Calculated properties

formula  space group  functional  result
Mg2Ti7O15  No. 11  r²SCAN  degree of elongation of the equilibrium particle shape 1.12; degree of flatness of the equilibrium particle shape 1.05; Wulff area fraction of the main facet family 41 %; Wulff-shape surface energy Σγ_hkl A_hkl/ΣA_hkl 0.923 J m⁻²; formation energy at a particle size of 5 nm -3.177 eV atom⁻¹; sphericity of the equilibrium crystal shape 0.88
AgMg2GaS4  No. 31  G0W0 with spin-orbit coupling  calculated energy band gap 3.9 eV